Computed values

At the r2SCAN+U level, Li2FeCrO4 (I-4m2) shows a density of 4.42 g/cm³ and an energy above competing phases of 19 meV/atom.
According to r2SCAN, HfTe (P4/nmm) has a net magnetic moment of 0.00 μB/atom.
At the r2SCAN level, the (001) surface of LiFeCr4S8 (P-1) (remark: may be polar) shows a surface energy of 0.75 J/m2.
According to r2SCAN, Sr4O2(SO4)S (P-1) has a net magnetic moment of 0.00 μB/atom.
According to r2SCAN+rVV10, MgHBO2 (C2) has a net magnetic moment of 0.00 μB/atom.
At the r2SCAN+rVV10 level, Cu2CTe3 (Imm2) shows a formation energy of 0.43 eV/atom.
According to r2SCAN+rVV10, AuCa4Sb3 (Cc) has a density of 5.26 g/cm³, an energy above competing phases of 37 meV/atom and a cohesive energy of 3.71 eV/atom.
At the r2SCAN+rVV10 level, V5La2Sb3 (Amm2) (remark: the magnetic order is undecided) shows a net magnetic moment of 0.02 μB/atom.